The reaction N2H4 → NHNH2* + H* (dissociative adsorption) on clean a-InGaZnO4 slab (1.16 nm² cell) was studied in r2SCAN+rVV10 (remark: not checked against measurements; one patch of a glass that a learned potential made), where its energy change on reactant adsorption (adsorbed minus separated) equals -2.18 eV, its reaction energy relative to the separated reactants equals -1.42 eV and its reaction energy from separated reactants to product at the most stable site found equals -2.01 eV. an isolated slab with 8 metal-atom layers built from bulk P42/nmc ZrO2 in the (110) orientation (indexed on a 3.6 × 3.6 × 5.2 Å cell, with 2 H2O taken up on each face per 26 Å² cell) was studied in r2SCAN+rVV10 (remark: not checked against measurements; the bare film is only metastable; sensitive to the arrangement of H), where its ionization energy shift with respect to the bare film (referenced to the bulk band edge, average of both faces) equals -2.05 eV. An O atom (bonded to 3 In and 1 Zn; 3.29 Å from the defect) at an O vacancy with one H 2.5 Å away (charge -1; as H on metal; the missing O was bonded to 4 In; the metals nearest to the vacant site are In at 1.9 Å, In at 2.0 Å, In at 2.0 Å, In at 2.4 Å and In at 3.7 Å) in a-In–Ga–Zn–O with cation ratio In:Ga:Zn = 4:1:1 was studied in r2SCAN (remark: not checked against measurements; a learned potential made the glass; the structure isn't a minimum in HSE06; it may ionize in a larger cell; metals trap two of the electrons, and in HSE06 such forms are almost never as stable as charge +1; includes a lasting rearrangement of the glass; without the cell's charged background, about 0.2 eV higher per unit of positive charge; with the core hole its sign may differ), where its initial-state chemical shift of the O 1s binding energy from its mean in the defect-free film equals 0.46 eV and its initial-state ΔBE(O 1s) vs. the same atom without the defect equals 0.07 eV. a ferroelectric o-phase (Pca21) HfO2 (001) layer between two grounded Ti-terminated TiN (111) contacts (8 cation planes thick, rock-salt TiN strained to fit the film, abrupt single-domain model, polarization counted from cubic fluorite, with 1 O removed for each outermost cation at its top interface) was studied in PBEsol on r2SCAN+rVV10 geometries (remark: not checked against measurements; electrons in the film probably pin an interface's barrier; such voltages were far off in lab checks, mostly with the wrong sign), where its built-in potential difference at zero D field (electron SBH, top minus bottom) equals -0.30 V. Cl replacing C adjacent to As replacing Si in 4H-silicon carbide (on the hexagonal site of Si and the quasi-cubic site of C, net spin 1 μB at charge +3 and 0 μB at charge +2) was studied in HISS (remark: the pair isn't bound at some charges), where its generalized coordinate change ΔQ, charge states +3/+2 equals 2.03 amu^½ Å and its peak atomic displacement for the +3/+2 charge-state pair equals 0.22 angstrom. the water-phase oxidation of Ge-H in the SiGe model cluster GeH(SiH3)2-H by H2O2 with NH3 (3 further explicit waters, etchant at 1 mol/L, its parts already together, one-step oxidation) was studied in PBE0-D3(BJ)/SMD//B3LYP-D4 (remark: this method missed its lab check; the change with temperature is unreliable; B3LYP-D4 and ωB97M-V disagree, so the saddle may be misplaced; ωB97M-V's barriers for Ge and SiGe are far above those from measured etch rates), where its decadic logarithm of the Eyring–Polanyi rate per bond in s⁻¹ at 80 °C with the pre-formed etchant complex at 1 mol dm⁻³ equals -7.5. the reaction IrF6* → IrF5* + F* on Ir(211) precovered with 7.3 NH per nm² (1.09 nm² cell) was studied in rev-vdW-DF2 (remark: this method missed its lab check on clean surfaces' barriers; includes a transfer of charge that depends on the cell, and is probably overstated; the layer rearranges into a higher form than its reference, and a lower one may exist), where its activation energy (Ea) relative to the adsorbed reactant state equals 0.77 eV. Within r2SCAN molecular dynamics, the recoil ejection of Cl from the surface of initially bare Ge(100), with buckled dimers (p(2×2)), then modified (added Cl: 3.1 per nm²) (kick along the outward normal to the Cl atom, which has 1 Cl-Ge bond to the surface and is outermost, 1.28 nm² cell at 0 K) (remark: this method missed its lab check on differences between elements' cohesive energies; from the kinematics of one elastic head-on hit from behind, so not a sputtering threshold) is found to have a He ion energy at which the maximum energy transfer equals the threshold recoil energy of 10.8 eV, a Ne ion energy at which the maximum energy transfer equals the threshold recoil energy of 4.27 eV, an Ar ion energy at which the maximum energy transfer equals the threshold recoil energy of 3.96 eV, a Kr ion energy at which the maximum energy transfer equals the threshold recoil energy of 4.73 eV, a Xe ion energy at which the maximum energy transfer equals the threshold recoil energy of 5.90 eV and a knock-on threshold (incident electron energy) of 60.3 keV. the reactant complex of the gas-phase reaction HfCp2Cl2 + Si(NH2)4 → Hf(NH2)CpCl2 + Si(NH2)3(cyclo[CHCHCHCHCH]) (singlet; second reactant: a molecular model of an amino group; surface modeled: silicon nitride) was studied in ωB97X-D3(BJ), where its Hf-C bond length (bond that breaks during the reaction) equals 2.48 angstrom, its Mayer bond order of the reaction's scissile Hf–C bond equals 1.90, its Si-N bond length (bond that breaks during the reaction) equals 1.80 angstrom, its Mayer bond order of the reaction's scissile Si–N bond equals 0.92, its Hf–N separation for the bond created by the reaction equals 2.38 angstrom and its hafnium-nitrogen bond order from Mayer analysis for the bond that the reaction forms equals 0.51. The reaction H* + H* → H2(g) (recombinative desorption) at two top atoms that face each other across a trough (Ge-H and Sn-H) on hydrogen-covered germanium (110) surface (1.36 nm² cell) was studied in rev-vdW-DF2//r2SCAN+rVV10 (remark: r2SCAN+rVV10 missed its lab check on barriers), where its Ea equals 0.93 eV, its backward barrier from the adsorbed products equals 0.11 eV and its Ea,overall incl. desorption (largest energy increase from any state to a later one) equals 0.93 eV. gaseous RhCp(CO)(thf) (name: carbonyl(cyclopentadienyl)(tetrahydrofuran)rhodium) was studied in ωB97M-V//ωB97X-D3(BJ), where its weight of Rh-centered 4d orbitals in the fragmented anion's excess-electron orbital equals 46 %, its weight of C-centered 2p orbitals in the fragmented anion's excess-electron orbital equals 28 %, its weight of Rh-centered 5s orbitals in the fragmented anion's excess-electron orbital equals 17 % and its rms radius of the added electron's orbital after fragmentation of the anion equals 1.9 angstrom. cubic SrTiO3 (Pm-3m) containing 1.0×10²¹ cm⁻³ substitutional Nb on Ti sites (6.25% site fraction) (periodic array of neutral dopants, at the undoped r2SCAN lattice, no spin-orbit coupling) was studied in TASK on r2SCAN geometries (remark: not checked against measurements; forms that distort the whole host were lower), where its root-mean-square matrix element for electron scattering by dopants, multiplied by the cell volume, at wavevector transfer 0.80 Å⁻¹ and 0.09 eV from the band edge equals 23 eV Å³. SiBrI3(ads) → SiBrI2(ads) + I(ads) on Si-terminated Mo5Si3(110) was studied in harmonic transition-state theory on RPBE//rev-vdW-DF2 (remark: the barrier may be too low, as DFT didn't follow the whole path), where its base-10 logarithm of the forward reaction rate constant in s⁻¹ at 200 °C equals 9.0, its base-10 logarithm of the forward reaction rate constant in s⁻¹ at 300 °C equals 9.6, its base-10 logarithm of the forward reaction rate constant in s⁻¹ at 400 °C equals 10.1, its log10(k_rev/s⁻¹) at 300 °C, per site at unit coverages equals 6.3 and its log10 of the reaction probability per gas-surface collision at 300 °C equals -2.7. An interstitial Fe atom in wurtzite gallium nitride (P6_3mc, hexagonal) (charge +2, 4 unpaired electrons, no free-carrier scattering, averaged over directions) was studied in HSE06 (partly with r2SCAN force constants) + T-matrix and Boltzmann transport (remark: the same calculation in r2SCAN missed its lab check on dopants that give free carriers; the defect's scattering is probably a little low; leaves out scattering by the defect's spin or reorientation; the force constants are rough), where its critical defect density nc for a 10% loss of lattice thermal conductivity (LTC) at 300 K equals 3.2e+18 cm⁻³ and its critical defect density nc for a 50% loss of lattice thermal conductivity (LTC) at 300 K equals 4.8e+19 cm⁻³. One impact of a neutral 25 eV Cl atom on Br-passivated 2×1 Si(100) surface with each dimer atom capped by a single Br (incident along the normal, aimed at a point 0.1 Å from the highest Si atom, on a line that passes 0.77 Å from Br 2.1 Å above the top and 0.10 Å from Si at the top, slab at 0 K) was studied in RPBE on r2SCAN geometries (remark: not checked against measurements; one trajectory, not a mean), where its reaction energy for initial slab + free projectile → relaxed slab + outgoing species at rest equals 3.85 eV. An In atom (neighbours O at 2.07, 2.22, 2.24 and 2.29 Å; H at 1.78 Å; nearest metal In at 3.29 Å; 1.78 Å from the defect) at an O vacancy holding two H (charge +2; as one H on metal and a hydroxyl; the missing O was bonded to 3 In and 1 Zn; nearest metals In at 2.0 Å, Zn at 2.3 Å, In at 2.4 Å, In at 2.8 Å and Zn at 2.8 Å) in a-In–Ga–Zn–O with cation ratio In:Ga:Zn = 2:1:3 was studied in r2SCAN ΔSCF (remark: not checked against measurements; a learned potential made the glass; without the cell's charged background, about 0.2 eV higher per unit of positive charge), where its In 3d binding energy relative to the average for indium in the defect-free film equals 0.40 eV. Within HSE06 on r2SCAN geometries, an O atom (bonded to 3 Ga at 1.86 to 2.07 Å) in amorphous In-Ga-Zn oxide (In:Ga:Zn = 1:4:1) (defect-free, quenched sample 4) (remark: such values missed their lab check; a learned potential made the glass) is found to have an electric quadrupole coupling constant C_Q of the O-17 nucleus of 5.84 MHz. Within HSE06, C on N's site next to N on O's site in Si2N2O (Cmc21) (charge +1, spin 1/2, about C1 symmetry, nucleus: C with 1 N at 1.48 Å and 3 Si at 1.83 to 2.02 Å, part of the defect, 1.48 Å from the atom with the most spin) is found to have an isotropic ¹³C hyperfine coupling constant of 6.18 MHz, a ¹³C anisotropic hyperfine parameter b (A∥ = a + 2b) of 28.2 MHz, a Voronoi spin population of the atom of 0.277 electrons, a s-orbital spin population in the atom's PAW sphere of 0.006 electrons and a p-orbital spin population in the atom's PAW sphere of 0.139 electrons. Within r2SCAN, Mo replacing W at the coincidence heterointerface of the tetragonal polymorph of WSi2, (110) face, and the Ti-terminated (111) face of TiN (substituting for W 3.4 Å from the interface plane, one solute atom per 0.71 nm², matched at 4:9 surface cells, rotated by 0.2°, TiN strained by 1.2% and 0.4%) (remark: not checked against measurements; an idealized interface, with no sites tried inside the TiN) is found to have a solute binding energy relative to a substitutional site in bulk WSi2, negative if bound of -0.01 eV. Within HSE06, Li on Zr's site in HfZrO4 (P-1) (an ordered alloy) (remark: the host's gap may be too narrow) is found to have a transition level ε(−3/−1) measured from the VBM of 1.70 eV and a transition level ε(−3/−1) measured down from the CBM of 3.75 eV. A Zn atom (bonded to 5 O; 3.90 Å from the defect) at an O vacancy (charge 0; the missing O was bonded to 2 Ga and 1 Zn; nearest metals Ga at 1.5 Å, Ga at 1.5 Å, Zn at 2.1 Å, Zn at 3.0 Å and Zn at 3.4 Å) in amorphous gallium zinc oxide with an atomic Ga:Zn ratio of 1:5 was studied in r2SCAN (remark: such values missed their lab check; a learned potential made the glass; the sign means little, as η is near 1), where its QCC C_Q for Zn-67 equals -18.0 MHz and its electric-field-gradient (EFG) asymmetry η equals 0.91. A freestanding nanowire (growth direction [001], diameter 0.64 nm) of Ni2Si (dinickel silicide) (Pnma, orthorhombic) (21 atoms per repeat, as Ni14Si7, 300 K, current along the wire) was studied in r2SCAN (remark: not checked against measurements; magnetic here, unlike the bulk, perhaps spuriously; functionals differ widely on its moments; another spin state competes; another spin state is nearly tied, and may conduct very differently), where its Sharvin conductance equals 2.17 G₀, its ballistic conductance per unit cross-sectional area equals 0.527 ×10¹⁵ S/m², its ballistic conductance per area normalized to the bulk value equals 0.873, its σ/σ_bulk (same constant τ) equals 0.687 and its relative contribution of the majority spin channel to the total ballistic conductance equals 61 %. Within transition-state theory on HSE06-D3(BJ)//r2SCAN+rVV10, the reaction N-H* + GaMe3 → N-GaMe2* + CH4 (first ligand exchange) on α-cristobalite SiO2(101) surface with 4.9 NH2/nm² (1.63 nm² cell) (remark: r2SCAN+rVV10 missed its lab check on barriers; the surface is metastable, as it has a lower form) is found to have a log10 of the rate constant (s⁻¹) for reaction from the adsorbed state at 400 °C of 2.6. Within HSE06+D3(BJ), an O dangling bond backed by one Si near the amorphous SiO2/monolayer MoS2 interface (1.6 Å into the amorphous SiO2 from interface 1, total charge 0, reaction: O-H + H′2 → O-H′ + HH′) (remark: one path at one site in one model; this method missed its lab check) is found to have an initial state (IS) energy with the noninteracting neutral passivated defect and H2 gas molecule as the reference of -0.17 eV, a transition-state energy relative to the isolated neutral passivated site and gas-phase H2 of 1.93 eV and an EFS relative to isolated neutral passivated site + H2(g) of -0.17 eV. Within PBEsol on r2SCAN geometries, V migration by the vacancy mechanism in TaSi2 (P6222) (on Ta's site, paired with a vacancy of Ta) (remark: not checked against measurements) is found to have a solute–vacancy binding energy (positive = attractive) of 0.08 eV. Within LAK on r2SCAN geometries, an O atom (bonded to 1 In, 2 Ga and 1 Zn; 2.70 Å from the defect) at an O vacancy (charge 0; the missing O was bonded to 1 In, 1 Ga and 1 Zn; nearest metals Ga at 1.7 Å, Zn at 1.7 Å, In at 2.9 Å, Ga at 3.1 Å and Ga at 3.2 Å) in a-In–Ga–Zn–O with cation ratio In:Ga:Zn = 1:2:1 (remark: such values missed their lab check; a learned potential made the glass; includes a lasting rearrangement of the glass) is found to have an electric quadrupole coupling constant C_Q of the O-17 nucleus of 2.43 MHz. An interstitial H atom adjacent to B replacing Al in wurtzite aluminum nitride (P6_3mc, hexagonal) (charge 0, spin 1/2, about Cs symmetry, nucleus: Al with 4 N at 1.89 to 1.96 Å, 3.28 Å from the atom with the most spin) was studied in DD-PBE0 on HSE06 geometries (remark: this charge is never the stable one; the isotropic part lacks core polarization), where its isotropic ²⁷Al HFCC equals 69.5 MHz and its b(²⁷Al) = (A∥ − A_iso)/2 equals 3.29 MHz. Within HSE06, Al on Y's site next to N on O's site in cubic Y2O3 (Ia-3) (in its lowest form at each charge) (remark: the supercell may bias an open shell's anisotropy; not checked against measurements) is found to have a minimum dE_f/dε over defect orientations for biaxial tensile strain in the (001) plane, charge state 0 of 68 meV/%, a max. slope of formation energy vs. (001) biaxial tensile strain across orientational variants of the defect, charge 0 of 130 meV/%, a dE_f/dε for uniaxial stress ∥ [110] (ε > 0 in tension, q = 0, min. over orientations) of 14 meV/% and a rate of change of the formation energy with uniaxial-stress tensile strain along [110], q = 0, highest value over orientations of 69 meV/%. Within PBEsol on HSE06 geometries, Si replacing Ga adjacent to C replacing O in monoclinic gallium oxide (charge 0, spin 1/2, on the Ga site with 4 O at a mean 1.84 Å and the O site with 3 Ga at a mean 1.87 Å, about C1 symmetry) is found to have a net spin magnetization summed over all C sites of 0.75 electrons, a net spin magnetization summed over all Ga sites of 0.02 electrons, a net spin magnetization summed over all O sites of 0.20 electrons and a net spin magnetization summed over all Si sites of 0.03 electrons. a short-circuited WN(0001)/Al0.86Sc0.14N(0001)/WN(0001) capacitor with a wurtzite film and W-terminated electrodes (8 cation planes thick, ordered alloy with zigzag chains of the rarer cation, NiAs-type WN strained to fit the film, abrupt single-domain model) was studied in r2SCAN+rVV10 (remark: this method missed its lab check; includes any change in the interface's bonding), where its ferroelectric modulation of the electron barrier height (polarisation away from minus towards the electrode) equals -0.76 eV and its effective screening length equals -0.026 angstrom. Within r2SCAN, an O atom (bonded to 3 In and 1 Zn; 2.66 Å from the defect) at an O vacancy holding one H (charge +1; as H on metal; the missing O was bonded to 3 In; nearest metals In at 2.1 Å, In at 2.2 Å, In at 2.5 Å, Zn at 3.1 Å and Zn at 3.1 Å) in amorphous In-Zn oxide (In:Zn = 2:1) (remark: such values missed their lab check; a learned potential made the glass) is found to have an electric quadrupole coupling constant C_Q of the O-17 nucleus of 1.23 MHz and an electric-field-gradient (EFG) asymmetry η of 0.84. Within RPBE//rev-vdW-DF2, the reaction SiH3CH3* → CH3* + SiH3* on Si-terminated tetragonal MoSi2(112) precovered with 8.1 Cl per nm² (1.24 nm² cell) (remark: the layer has a lower arrangement that the search missed; the surface itself rearranges; the layer rearranges into a higher form than its reference, and a lower one may exist; may include a further rebuilding of the surface) is found to have a transition-state level on the energy profile, with the gas-phase reactant as zero of 3.75 eV and a change in apparent activation energy relative to the clean surface, both measured from the gas phase of 2.13 eV.